Calculated properties

We ran r2SCAN on interstitial Fe in bixbyite In2O3 (space group Ia-3) (charge +3, 5 unpaired electrons) and found that its Fe–O distance to the 3 nearest O neighbors is 1.97 angstrom, its Fe–O bond-stretching force constant (3 nearest O neighbours) is 4.9 eV/Å², its interatomic distance r between Fe and its 4th–6th closest O atoms is 2.24 angstrom, its k_stretch(Fe–O) for the 4th–6th nearest O is -1.2 eV/Å², its shortest Fe–In interatomic distance is 2.66 angstrom and its radial force constant of the shortest Fe–In pair is 6.7 eV/Å².
We ran HSE06-D3(BJ)//r2SCAN+rVV10 on the etch step (*Ge)3GeCl + MeOH(g) → (*Ge)3Ge(OCH3) + HCl(g) (MeOH replacing Cl) on Ge(111), with one Cl on each top Ge atom (1.25 nm² cell) (remark: r2SCAN+rVV10 missed its lab check on barriers) and found that its activation energy Ea with respect to the adsorbed reactant state is 1.23 eV, its ΔE‡ measured from the separated reactants is 1.04 eV, its transition-state energy relative to the adsorbed products is 0.71 eV and its effective barrier (largest energy rise from an earlier to a later state along the pathway, including desorption) is 1.23 eV.
When CH₃C(CH₂)NC(CH₃)NCCH₂ adsorbed on δ-Ni₂Si(100) (b < a < c setting) with Ni termination is calculated with detailed balance with unit sticking on rev-vdW-DF2 (remark: this method missed its lab check on binding energies), the log₁₀ of the desorption rate coefficient in s⁻¹ at 200 °C is -15.8, the log₁₀ of the desorption rate coefficient in s⁻¹ at 300 °C is -9.3 and the log₁₀ of the desorption rate coefficient in s⁻¹ at 400 °C is -4.7.
We ran ωB97X-D3(BJ) on gaseous InMe(NH3)⁻ (doublet, in loosely held pieces, anion of: ammine(methyl)indium) (remark: the ion is at best metastable) and found that its zero-point energy is 1.899 eV.
When Fe on Si's site in α-quartz SiO2 (space group P3221) (net spin 3 μB at charge +1 and 4 μB at charge 0) is calculated with r2SCAN (remark: such energies were too low in their lab check), the Eem^vert (e⁻ capture, initial q = +1) is 5.16 eV and the vertical excitation energy from the VBM to the defect level, initial charge state +1 is 1.44 eV.
When an O vacancy neighboring a substitutional In impurity at the Hf site in monoclinic hafnium oxide (space group P2₁/c) (charge 0, spin 1/2, on the O site with 3 Hf at a mean 2.08 Å, about C1 symmetry, nucleus: In with 5 O at 2.12 to 2.32 Å, part of the defect and with the most spin) is calculated with r2SCAN on HSE06 geometries (remark: this charge is never the stable one; the isotropic part lacks core polarization), the indium-115 isotropic HFC constant is 2975 MHz and the ¹¹⁵In dipolar hyperfine coupling T (A∥ = A_iso + 2T) is 71.1 MHz.
When CuCl* + * → Cu* + Cl* on Al-terminated θ-CuAl₂(001), with * a surface site is calculated with harmonic transition-state theory on RPBE//rev-vdW-DF2 (remark: the surface itself rearranges; no saddle, as the path falls straight to the products), the log10 of the rate constant of the forward reaction in s⁻¹ at 200 °C is 9.5, the log10 of the rate constant of the forward reaction in s⁻¹ at 300 °C is 10.1, the log10 of the rate constant of the forward reaction in s⁻¹ at 400 °C is 10.4, the log10 of the reverse reaction rate per site in s⁻¹ at unit coverages and 300 °C is 10.3 and the log10 of the reaction probability per incident gas molecule at 300 °C is 0.0.
We ran harmonic transition-state theory on r2SCAN+rVV10//rev-vdW-DF2 on the surface reaction NH* + O* → OH* + N* on the Si-terminated Mo₅Si₃(110) surface (remark: the same calculation in rev-vdW-DF2 missed its lab check on barriers) and found that its log10 of the forward rate coefficient in s⁻¹ per surface site at 200 °C, for unit coverages of the reactants is -7.2, its log10 of the forward rate coefficient in s⁻¹ per surface site at 300 °C, for unit coverages of the reactants is -3.6, its log10 of the forward rate coefficient in s⁻¹ per surface site at 400 °C, for unit coverages of the reactants is -1.0 and its log10 of the reverse reaction rate per site in s⁻¹ at unit coverages and 300 °C is 4.7.
We ran r2SCAN+rVV10 on a Cl atom (bonded to Nb, and to Rh of the surface; one of 2 alike) of intact adsorbed NbCl5 on bare Rh(111) (coverage 1.01 per nm²) (remark: at best metastable, as a reacted form is lower) and found that its internuclear distance of the chlorine-niobium bond is 2.41 angstrom, its bond length between adsorbate Cl and surface Rh is 2.39 angstrom and its height z (z = 0 at the top heavy atom of the adsorbate-free surface) is 2.5 angstrom.
When the appearance of Cl⁺ from gaseous WOCl₂ under electron impact (co-products: WOCl + 2 e⁻) is calculated with PBE0-D3(BJ)//ωB97X-D3(BJ) (remark: not checked against measurements; a ground state's spin is unsure), the thermochemical threshold Eth(0 K) is 17.62 eV.
We ran r2SCAN on one excess Ga atom in hydrogenated a-SiCN at 21 at.% H (charge state +1, EF at midgap, averaged over the lowest-energy site of each cell) (remark: not checked against measurements; the glass is a bond-switching model; the guest binds to a flaw of the glass in some cells; the glass settled further in some cells) and found that its solution energy with respect to elemental bulk Ga is 0.05 eV and its E_sol (ref. free Ga atom) is -2.78 eV.
When the reaction MoCl5 → MoCl4* + Cl* at a full inhibitor layer of 1,3-diisopropylimidazol-2-ylidene (bound by IiPr → C9H15N2* + ½ H2; 1.3 per nm²), less one molecule per cell, on bare W(110) (1.48 nm² cell) is calculated with optB88-vdW//r2SCAN+rVV10 (remark: not checked against measurements), the reaction energy to the adsorbed products, relative to the separated reactants is -6.32 eV.